trigonal Mg<sub>4</sub>SnSiO<sub>8</sub> (P3m1)
functional: GGA-PBEsol
G<sub>VRH</sub>: 40.16 GPa
Hill Young's modulus E<sub>H</sub>: 107.3 GPa
single-crystal elastic constant C11: 149.8 GPa
single-crystal elastic constant C12: 78.98 GPa
single-crystal elastic constant C13: 62.46 GPa

PbSn4Te5 (I4/mmm), +3% biaxial strain in the (100) plane
functional: rSCAN
atomic volume: 34.3 Å^3/atom

monoclinic NbVMoO<sub>8</sub> (Cm), [001] axis strained uniaxially by +2%
functional: LDA+U
conduction-band effective mass: 1.13 mₑ

tetragonal FePd<sub>3</sub>Ni<sub>3</sub>Al (P-4m2)
functional: optB86b-vdW
remark: doubtful: it includes the strain energy of another functional's geometry
ΔH<sub>f</sub>: -0.26 eV per atom

Mo2 S8 Ti1 W1 (Pm, #6)
functional: PBE+D3(BJ)
atomic volume: 17.7 Å^3/atom

YInAlN3 (P3m1), -3% biaxial strain in the (0001) plane
functional: GGA-PBEsol
atomic volume: 11.2 Å^3/atom

orthorhombic Hg<sub>2</sub>Zn<sub>3</sub>SeTe<sub>4</sub> (Imm2), +3% biaxial strain in (001), no Poisson relaxation
functional: LDA
mean nearest-neighbor separation: 2.668 Å
shortest Zn–X distance (X in the first shell): 2.535 Å
maximum first-shell bond length around zinc: 2.669 Å

monoclinic MnGeS<sub>2</sub> (C2/m)
functional: GGA-PBE
a-axis length: 6.474 Å
lattice parameter b: 3.735 Å
lattice parameter c: 6.535 Å
mass per unit volume: 4.275 g/cc
mean nearest-neighbor separation: 2.616 Å
β (conventional cell): 109.5 °

cubic Fe<sub>12</sub>Ni<sub>11</sub>C<sub>6</sub> (Fm-3m)
functional: GGA-PBE
atomic volume: 9.7 Å^3/atom

orthorhombic CsTlVO<sub>3</sub> (Cmcm)
functional: r²SCAN
total magnetic moment per atom: 0.17 μ_B/atom

CoCuAl5 (Cm)
functional: GGA-PBE
average DOS within approximately ±0.2 eV of the Fermi level: 0.445 states/eV per atom

B1 TiC
functional: GFN1-xTB (tight binding)
polycrystalline P-wave velocity: 9.526 km s⁻¹
transverse sound velocity v<sub>t</sub> of the polycrystalline aggregate: 5.265 km s⁻¹
θ<sub>D</sub> from elastic constants: 816.2 K
measured: longitudinal speed of sound 10.09 km/s (ceramic, 96% dense, pulse-echo ultrasonic), transverse speed of sound 6.1 km/s (ceramic, 96% dense, pulse-echo ultrasonic), Debye temperature 923 K